Simulation summary

- amorphous phase of InGaZnO4 (270 K/ps quench), Ga atom (with a share of the trapped electrons; neighbours O at 1.84, 1.93 and 1.98 Å; nearest metal Zn at 2.71 Å; 1.69 Å from the defect) at an O vacancy holding one H (charge -1; as H on metal; the missing O was bonded to 1 In, 1 Ga and 2 Zn; nearest metals Ga at 1.7 Å, Zn at 1.9 Å, In at 2.1 Å, Zn at 2.2 Å and Zn at 3.4 Å): r²SCAN ΔSCF (remark: not checked against measurements; a learned potential made the glass; metals trap two of the electrons, and in HSE06 such forms are almost never as stable as charge +1; without the cell's charged background, about 0.2 eV higher per unit of positive charge) core-level Ga 2p binding-energy shift (relative to its element's mean in the defect-free film) -0.53 eV
- Al2O3/In0.5Ga0.5As(110) stack, Ga atom (bonded to 1 F at 2.02 Å and 3 As at 2.43 to 2.50 Å; bonded to the added F; 1.4 Å into the In0.5Ga0.5As from the interface) at a Ga dangling bond (backed by three As) with added F (charge 0; 0.6 Å into the In0.5Ga0.5As from the interface) in a stack: r²SCAN ΔSCF on HSE06 geometries (remark: atoms' shifts narrowly missed their lab check; one small model of the interface; the alloy is an ordered stand-in) core-level Ga 2p binding-energy shift (relative to the mean line inside the In0.5Ga0.5As without the defect) 0.36 eV
- amorphous GaZnO_x (Ga/Zn = 5/1), Ga atom (with a share of the trapped electrons; neighbours O at 1.88, 1.90 and 1.97 Å; nearest metal Ga at 2.49 Å; 1.21 Å from the defect) at an O vacancy (charge 0; the missing O was bonded to 3 Ga; nearest metals Ga at 1.2 Å, Ga at 1.7 Å, Ga at 2.6 Å, Ga at 3.1 Å and Ga at 3.1 Å): r²SCAN ΔSCF (remark: not checked against measurements; a learned potential made the glass; includes a lasting rearrangement of the glass) core-level Ga 2p binding-energy shift (relative to its element's mean in the defect-free film) -0.27 eV
- GaN/SiO2 heterostructure formed on the polar surfaces of GaN, Ga atom (bonded to 3 N at 1.90 to 1.91 Å and 1 S at 2.25 Å; bonded to the added S; 1.5 Å into the GaN from the interface at the N face (000-1) of GaN) at an N dangling bond (backed by three Ga) with S in place of the N (charge 0; 0.4 Å into the GaN from the interface at the N face (000-1) of GaN) in a stack: HSE06 ΔSCF (remark: atoms' shifts narrowly missed their lab check; one small model of the interface) core-level Ga 2p binding-energy shift (relative to the same atom without the defect) 0.04 eV
- amorphous InGaO_x (In/Ga = 1/2), nearest metal to an H on metal at an O vacancy holding two H (charge 0): LAK ΔSCF on r²SCAN geometries (remark: not checked against measurements; a learned potential made the glass; some sites include a lasting rearrangement of the glass) core-level Ga 2p binding-energy shift (relative to its element's mean in the defect-free film, mean over 15 sites where that is Ga) -0.21 eV, core-level Ga 2p binding-energy shift (relative to its element's mean in the defect-free film, lowest of 15 sites where that is Ga) -0.74 eV, core-level Ga 2p binding-energy shift (relative to its element's mean in the defect-free film, highest of 15 sites where that is Ga) 0.06 eV, scatter (1σ) of the core-level Ga 2p binding-energy shift (over 15 sites where that is Ga) 0.21 eV, core-level Ga 2p binding-energy shift (relative to its element's mean in the defect-free film, mean over the 6 sites where it's bonded to 3 O and 1 H) -0.16 eV, core-level Ga 2p binding-energy shift (relative to its element's mean in the defect-free film, mean over the 9 sites where it's bonded to 4 O and 1 H) -0.25 eV
- amorphous indium gallium zinc oxide with an atomic ratio of In:Ga:Zn = 2:1:1, Ga atom (with a share of the trapped electrons; neighbours O at 1.90, 1.91 and 1.96 Å; nearest metal In at 2.80 Å; 1.46 Å from the defect) at an O vacancy holding one H (charge -1; as H on metal; the missing O was bonded to 1 In, 1 Ga and 1 Zn; nearest metals Ga at 1.5 Å, In at 1.8 Å, Zn at 2.1 Å, In at 3.6 Å and In at 3.6 Å): r²SCAN ΔSCF (remark: not checked against measurements; a learned potential made the glass; it may ionize in a larger cell; metals trap two of the electrons, and in HSE06 such forms are almost never as stable as charge +1; without the cell's charged background, about 0.2 eV higher per unit of positive charge) core-level Ga 2p binding-energy shift (relative to its element's mean in the defect-free film) -0.70 eV
- pseudomorphic Al0.25Ga0.75N/GaN(0001), Ga atom (bonded to 1 H at 1.84 Å and 4 N at 1.98 to 2.04 Å; bonded to the added H; 4.2 Å into the Al0.25Ga0.75N from the interface at the Ga face (0001) of GaN) at interstitial H (charge -1; 4.8 Å into the Al0.25Ga0.75N from the interface at the Ga face (0001) of GaN) in a stack: r²SCAN ΔSCF on HSE06 geometries (remark: atoms' shifts narrowly missed their lab check; one small model of the interface; the alloy is an ordered stand-in) core-level Ga 2p binding-energy shift (relative to the same atom without the defect) -0.70 eV
- α-gallium nitride, In–H complex (In_Ga–H_i), charge -1, atom: Ga with 1 H at 1.84 Å and 4 N at 1.95 to 2.01 Å, 1.8 Å from the defect: r²SCAN ΔSCF (remark: such values missed their lab check, which had only other elements) core-level Ga 2p binding-energy shift (relative to the perfect crystal) -0.74 eV, initial-state part of the Ga 2p shift (relative to the perfect crystal) -0.70 eV, final-state (screening) part of the Ga 2p shift (relative to the perfect crystal) -0.04 eV